We ran PBEsol on the hydrogen-terminated (111) diamond surface and found that its grafting energy is 0.000 eV per site.

We ran PBEsol on Si(111) terminated with 2/3 H and 1/3 I under −2.3% strain and found that its grafting energy is -0.271 eV per site.